a (10-10)-oriented Rh$_2$Al$_3$ surface (space group P-3m1) (10.8 Å slab) was studied in HISS (remark: doubtful: it includes the strain energy of another functional's geometry), where its surface energy γ equals 2.06 J/m^2. Se substituting for Te (site 2 of 4) in Hg2ZnSTe2 (space group Cm) (1 in 12) was studied in PBEsol, where its energy of substitution equals -0.37 eV. a (110)-oriented Fe$_5$Pt$_4$Ni surface (space group Pmmm) (4.3 Å slab) was studied in EAM (force field), where its surface energy γ equals 2.28 J/m^2. Within HSE06, the (11-20) surface of Ga4NP2Sb (space group P3m1) (5.7 Å film) (remark: doubtful: it includes the strain energy of another functional's geometry) is found to have a surface energy γ of 0.34 J/m^2.